Simulation summary

At the rev-vdW-DF2 level, Sr3SnH2 (strontium tin hydride) in Cmcm (remark: doubtful: it includes the strain energy of another functional's geometry) shows an E_f of -0.64 eV atom⁻¹.

At the r²SCAN level, intermetallic Co3Zn2Ga in P-3m1 shows an E_f of -0.02 eV atom⁻¹.

At the r²SCAN level, Ca3PbSe4 (calcium lead selenide) in P4/mmm shows an E_f of -1.90 eV atom⁻¹.

According to GGA-PBEsol, brannerite-type ZnV2O6 has an E_f of -2.19 eV atom⁻¹.

At the GGA-PBEsol level, C3 Hf4 Se1 in Cmmm shows an E_f of -0.93 eV atom⁻¹.

At the r²SCAN level, Sc2FeGa4Ge2 (scandium iron gallium germanide) in I4/mmm shows an E_f of -0.44 eV atom⁻¹.

According to r²SCAN, BaCu2O3 (barium copper oxide) in Cmmm has an E_f of -1.50 eV atom⁻¹.

At the MACE-MPA-0 (machine-learned potential) level, intermetallic Mg5Co6Al in Immm shows an E_f of 0.07 eV atom⁻¹.

According to PET-MAD-S 1.6 (machine-learned potential), Hg4 Pb1 S2 Se3 in Imm2 has an E_f of -0.26 eV atom⁻¹.

According to GGA-PBEsol, BeMg3S2Te2 in R3m has an E_f of -0.96 eV atom⁻¹.

At the MACE-MPA-0 (machine-learned potential) level, Cu2 Li1 S3 Se1 Ta1 in C2 shows an E_f of -0.78 eV atom⁻¹.

At the RPA@r2SCAN level, Li2CuCl3 (lithium copper chloride) in I4/mmm shows an E_f of -1.56 eV atom⁻¹.

At the r²SCAN level, intermetallic Ag2Ga3Sn in C2/m shows an E_f of 0.15 eV atom⁻¹.

According to HSE, intermetallic W4ReMo3Sn4 in Amm2 has an E_f of 0.04 eV atom⁻¹.

According to HSE, intermetallic AgSn4 in Ccce has an E_f of 0.12 eV atom⁻¹.

At the rev-vdW-DF2 level, S1 Se3 Ti2 in P-1 shows an E_f of -1.22 eV atom⁻¹.